First-principles data

Task: estimate the Boltzmann equation in r²SCAN, with Be's mass set to 65.4 result for Cu2BeGeS4 (space group I-4) (temperature: 300, mass of: Be, mass: 65.4).
Answer: κl,avg (300 K, BTE, r2SCAN, mass of one element modified) 9.99 W/m·K, phonon thermal conductivity κph in the highest-κ direction at 300 K, from the Boltzmann equation with r2SCAN and a modified mass for one element 10.25 W/m·K, lattice thermal conductivity along the least conductive direction at 300 K (BTE, r2SCAN, one element's atomic mass modified) 9.86 W/m·K, lattice thermal conductivity anisotropy κ_max/κ_min at 300 K with one element's mass changed (BTE, r2SCAN) 1.04, mean phonon thermal conductivity of the isotopically pure crystal at 300 K from the Boltzmann transport equation in r2SCAN, with the mass of one element altered 10.07 W/m·K and average frequency-normalised phonon broadening at 300 K from Boltzmann transport in r2SCAN with a modified mass for one element 2.66 %

Task: estimate the r²SCAN+rVV10 result for monoclinic Tl2MgGeSe4 (space group C2/c).
Answer: formation energy -0.66 eV per atom

Q: What does r²SCAN give for triclinic BeZn8As6 (space group P-1)?
A: The net magnetization is 0.00 Bohr magnetons per atom.

Task: estimate the r²SCAN+rVV10 result for tetragonal BaPb2O (space group P4/nmm).
Answer: net magnetization 0.00 Bohr magnetons per atom

Task: estimate the G0W0 with spin-orbit coupling result for B2 KI.
Answer: theoretical Eg 5.69 eV
In the lab, KI (B1 (NaCl-type), Fm-3m) shows a band gap of 6.2 eV.

Task: estimate the r²SCANh result for hexagonal BeW3O7 (space group P6_3).
Answer: optical permittivity ε_opt 6.98, lowest zone-center optical phonon frequency 154 cm^-1 and ω_max(Γ) with LO–TO splitting 1044 cm^-1

Q: What does r²SCAN, from the optical spectrum give for Ba8Bi6O21 (space group P-1)?
A: The plasma frequency of the Drude term is 1.11 eV.

Q: What does r²SCAN give for tetragonal Ni9Pt (space group I4/mmm)?
A: The net magnetization is 0.73 Bohr magnetons per atom.